{"formula": "Au2 La1 O4", "sg": "C2/c", "case": "at 600 K", "xc": "DFT-r2SCAN", "lattice thermal conductivity [W/(m K)]": 3.8, "isotopically pure lattice thermal conductivity [W/(m K)]": 3.8, "lattice thermal conductivity in 100 nm grains [W/(m K)]": 3.0, "lattice thermal diffusivity [mm²/s]": 1.4, "isochoric heat capacity [MJ/(m³ K)]": 2.80, "heat capacity weighted anharmonic linewidth percent of frequency": 4.5}
{"formula": "B6 Fe1 O18 Sr6 Y1", "sg": "R-3", "case": "at 300 K", "xc": "r2SCAN+U", "cubic forces at classical thermal displacements percent of harmonic": 13, "four phonon percent of heat carrying phonons scattering": 9, "tunnelling percent of conductivity": 22}
{"formula": "Mg1 Ni4 O8", "sg": "R-3m", "xc": "r2SCAN+U", "isochoric specific heat at 298 K [J/(g K)]": 0.569}
{"formula": "orthorhombic Y2Mo3O12", "sg": "Pbcn", "xc": "DFT-r2SCAN", "highest phonon frequency [cm-1]": 993, "mean phonon frequency [cm-1]": 367, "Debye temperature of the mean phonon frequency [K]": 705, "widest phonon gap [cm-1]": 443, "zero point energy [meV/atom]": 68.3, "isochoric specific heat at 298 K [J/(g K)]": 0.485}
{"formula": "Cl1 Cu3 S3 Te1", "sg": "R3m", "case": "at 300 K", "xc": "DFT-r2SCAN", "lattice thermal conductivity (a) [W/(m K)]": 1.6, "lattice thermal conductivity (b) [W/(m K)]": 1.6, "lattice thermal conductivity (c) [W/(m K)]": 1.1}
{"formula": "Mo1 O3", "sg": "Pna2_1", "case": "n-type carriers", "xc": "HSE06 with spin–orbit coupling", "Seebeck coefficient at 900 K (doping 1e+18 per cm³) [μV/K]": -730, "Seebeck coefficient at 900 K (doping 1e+19 per cm³) [μV/K]": -532, "Seebeck coefficient at 900 K (doping 1e+20 per cm³) [μV/K]": -335, "Seebeck coefficient at 900 K (doping 1e+21 per cm³) [μV/K]": -147}
{"formula": "Cs1 Nd1 Te2", "sg": "R-3m", "xc": "r2SCAN+rVV10", "isochoric specific heat at 298 K [J/(g K)]": 0.185}
{"formula": "Ca2 Hf1 O6 Ti1", "sg": "P2_1/c", "case": "hole carriers", "xc": "r2SCAN with spin–orbit coupling", "highest power factor over relaxation time (300 K) [×10¹⁰ W/(m K² s)]": 12, "highest power factor over relaxation time (600 K) [×10¹⁰ W/(m K² s)]": 25, "highest power factor over relaxation time (900 K) [×10¹⁰ W/(m K² s)]": 32}
{"formula": "Al1 N4 Ta3", "sg": "Pm-3m", "xc": "DFT-r2SCAN", "remark": "has imaginary modes", "most imaginary phonon frequency [cm-1]": -307, "highest phonon frequency [cm-1]": 631}
{"formula": "Bi2 Cl1 Lu1 O4", "sg": "P4/mmm", "xc": "DFT-r2SCAN", "mean on site force constant (Lu) [N/m]": 180, "mean on site force constant (Bi) [N/m]": 230, "mean on site force constant (O) [N/m]": 164, "mean on site force constant (Cl) [N/m]": 32}
{"formula": "O5 S1 Te1", "sg": "P-1", "xc": "r2SCAN and r2SCAN+rVV10", "highest polar longitudinal frequency [cm-1]": 1324}
{"formula": "Au2 Sc1", "sg": "I4/mmm", "xc": "PBEsol with spin–orbit coupling", "resistivity at 300 K (a) [μΩ cm]": 10, "resistivity at 300 K (c) [μΩ cm]": 15}
{"formula": "AgIn3As2S2", "sg": "P-4m2", "case": "holes", "xc": "r2SCAN with spin–orbit coupling", "remark": "The undoped crystal's own electrons and holes change the coefficient by 10 μV/K or more up to 10¹⁸ per cm³ at 300 K, up to 10¹⁹ at 600 K and up to 10²⁰ at 900 K, and the second set's often at heavier doping and lower temperature too. Those values, of which some even have their sign reversed, hang on the gap, and on giving electrons and holes the same relaxation time. r2SCAN usually makes a gap too narrow. HSE06 gives these bands a gap of 0.66 eV", "Seebeck coefficient at 300 K (doping 1e+18 per cm³) [μV/K]": 480, "Seebeck coefficient at 300 K (doping 1e+19 per cm³) [μV/K]": 327, "Seebeck coefficient at 300 K (doping 1e+20 per cm³) [μV/K]": 158, "Seebeck coefficient at 300 K (doping 1e+21 per cm³) [μV/K]": 52}
{"formula": "C10H10LiNO3", "sg": "C2", "xc": "DFT-r2SCAN", "powder d [pm/V]": 2.68, "largest d with pump and harmonic polarised alike [pm/V]": 4.40, "Miller ratio [pm/V]": 0.389}
{"formula": "IrF3", "sg": "R-3c", "xc": "DFT-r2SCAN", "thermal pressure at 300 K (a) [MPa/K]": 2.0, "thermal pressure at 300 K (b) [MPa/K]": 2.0, "thermal pressure at 300 K (c) [MPa/K]": 2.6}
{"formula": "As1 P1 Sn2 Sr2", "sg": "P4mm", "xc": "PBEsol with spin–orbit coupling", "superconducting temperature at other mu star (0.10) [K]": 0.99, "superconducting temperature at other mu star (0.16) [K]": 0.28}